Formula; Symmetry; Method; Calculated min. direct gap [eV]
cubic CsNiCrBr₆ (cesium nickel chromium bromide); F-43m; r2SCAN+U; 0.18
monoclinic Lu₃O₃(BO₃); C2/m; HSE06 hybrid DFT; 6.10